Computed values

compound & symmetry & functional & result \\
\hline
CoPt$_{2}$ & No. 139 & r²SCAN & mean Bader basin volume (Co) 9.7 Å³; mean Bader basin volume (Pt) 16.2 Å³ \\
B$_{2}$Er$_{5}$F$_{9}$O$_{6}$ & No. 15 & r²SCAN & mean Bader basin volume (Er) 11.8 Å³; mean Bader basin volume (B) 1.3 Å³; mean Bader basin volume (O) 12.0 Å³; mean Bader basin volume (F) 12.1 Å³ \\
F$_{5}$LiTc & No. 15 & r²SCAN & mean Bader basin volume (Li) 3.1 Å³; mean Bader basin volume (Tc) 10.5 Å³; mean Bader basin volume (F) 16.3 Å³ \\
GeK$_{4}$SiZn$_{2}$ & No. 38 & r²SCAN & mean Bader basin volume (K) 24.6 Å³; mean Bader basin volume (Zn) 29.4 Å³; mean Bader basin volume (Ge) 44.9 Å³; mean Bader basin volume (Si) 43.9 Å³ \\
C$_{3}$In$_{3}$Ta$_{4}$Ti$_{2}$ & No. 15 & r²SCAN & mean Bader basin volume (Ti) 10.0 Å³; mean Bader basin volume (Ta) 14.8 Å³; mean Bader basin volume (In) 22.9 Å³; mean Bader basin volume (C) 11.9 Å³ \\
Mg2Rh4Si3 & Cmce & r²SCAN & mean Bader basin volume (Mg) 5.7 Å³; mean Bader basin volume (Rh) 21.0 Å³; mean Bader basin volume (Si) 12.1 Å³ \\
C$_{10}$H$_{14}$CdN$_{8}$O$_{2}$ & No. 2 & r2SCAN+rVV10 & mean Bader basin volume (Cd) 14.3 Å³; mean Bader basin volume (C) 7.9 Å³; mean Bader basin volume (O) 16.8 Å³; mean Bader basin volume (N) 16.9 Å³; mean Bader basin volume (H) 6.2 Å³ \\
As$_{4}$ClKO$_{6}$ & No. 191 & r2SCAN+rVV10 & mean Bader basin volume (K) 20.5 Å³; mean Bader basin volume (As) 15.7 Å³; mean Bader basin volume (O) 15.3 Å³; mean Bader basin volume (Cl) 32.4 Å³ \\
Al$_{3}$Ga$_{2}$Sc & No. 15 & r²SCAN & mean Bader basin volume (Sc) 11.5 Å³; mean Bader basin volume (Ga) 21.6 Å³; mean Bader basin volume (Al) 15.6 Å³ \\
GaI$_{6}$In$_{2}$La & No. 146 & r2SCAN+rVV10 & mean Bader basin volume (La) 23.3 Å³; mean Bader basin volume (In) 34.0 Å³; mean Bader basin volume (Ga) 24.5 Å³; mean Bader basin volume (I) 52.7 Å³ \\
Al$_{2}$HfNi$_{4}$Ti & No. 187 & r²SCAN & mean Bader basin volume (Hf) 13.5 Å³; mean Bader basin volume (Ti) 10.0 Å³; mean Bader basin volume (Ni) 17.8 Å³; mean Bader basin volume (Al) 7.2 Å³ \\
FeRu$_{2}$Ta$_{3}$ & No. 65 & r²SCAN & mean Bader basin volume (Ta) 14.0 Å³; mean Bader basin volume (Fe) 13.4 Å³; mean Bader basin volume (Ru) 18.3 Å³ \\
CrCuGa$_{2}$Rh$_{4}$ & No. 123 & r²SCAN & mean Bader basin volume (Cr) 9.5 Å³; mean Bader basin volume (Rh) 16.1 Å³; mean Bader basin volume (Cu) 10.5 Å³; mean Bader basin volume (Ga) 10.9 Å³ \\
CaLaNi4 & F-43m & r²SCAN & mean Bader basin volume (Ca) 12.1 Å³; mean Bader basin volume (La) 20.1 Å³; mean Bader basin volume (Ni) 15.3 Å³ \\
Au$_{12}$CuZn$_{3}$ & No. 123 & r²SCAN & mean Bader basin volume (Cu) 11.6 Å³; mean Bader basin volume (Au) 18.2 Å³; mean Bader basin volume (Zn) 11.5 Å³ \\
O$_{14}$P$_{4}$Sn$_{3}$ & No. 2 & r2SCAN+rVV10 & mean Bader basin volume (Sn) 19.4 Å³; mean Bader basin volume (P) 2.8 Å³; mean Bader basin volume (O) 15.2 Å³ \\